Simulation summary

| Compound | Symmetry | Case | Method | Result |
|---|---|---|---|---|
| simple hexagonal Si | P6/mmm | started as P6/mmm | PBEsol+D3 | density of states within about 0.4 eV of the Fermi level 0.372 states/eV per atom |
| scandium bismuth selenide Sc₄BiSe₃ | Cmmm, orthorhombic | - | SevenNet-0 (machine-learned potential) | volume 22.5 Å³ per atom |